Simulation summary

| Formula | Symmetry | System | Theory | Remark | Result | lab value |
|---|---|---|---|---|---|---|
| chalcopyrite GaAgSe2 | No. 122 | - | PET-MAD corrected by r2SCAN, by classical dynamics | an upper limit | log tracer diffusion coefficient of Ag (or its upper limit) at 600 K in the perfect crystal -8.37 log₁₀ of cm²/s; log10 of Ag's ionic conductivity (or its upper limit) at 600 K in the perfect crystal, in dynamics under a potential corrected by DFT -3.88 S/cm | - |
| Ga15AgY16O48 | No. 2 | - | r2SCANh | the magnetic order is undecided | largest atomic moment 0.80 μB; magnetisation 0.03 T | - |
| SbSeBr | No. 160 | - | r2SCAN+rVV10 | - | shear modulus 12 GPa; Young's modulus 30 GPa | - |
| CaO2 | I4/mmm | - | r2SCAN+rVV10 | - | density 3.39 g/cm³; energy above competing phases 76 meV/atom; cohesive energy 4.79 eV/atom | density = 3.23 g/cm³ |
| YSb5O14 | No. 4 | - | HSE | - | theoretical least direct gap 2.62 eV | - |
| Y3Sb | P42/n | - | GGA-PBEsol | - | bulk modulus 60 GPa | - |
| Y2CuPO2 | P63/mmc | - | the study of doping limits (r2SCAN, against HSE06's band edges) | - | p-type doping limit above the valence-band top -1.71 eV; n-type doping limit below the conduction-band bottom 0.70 eV | - |
| ErBO3 | No. 167 | H_i | derived from HSE06, and from the study of a defect (r2SCAN, against HSE06's band edges) | 4f levels left out | formation energy of H⁺ at hydrogen's donor level 2.13 eV | - |